| Compound | Case | Method | Remark | Lowest-formation-energy charge state with the Fermi level at the valence band edge of amorphous InGaZn₄O₇ [e] |
|---|---|---|---|---|
| O vacancy with added NH near the interface of amorphous HfO₂ on amorphous InGaZn₄O₇ | 0.6 Å into the amorphous InGaZn4O7 from interface 1 | HISS | one site in one model; shallow levels aren't counted; the passivant doesn't stay bonded at the defect; includes a wider rearrangement of the stack; a more oxidized form may be more stable; its depth differs with its charge | 6 |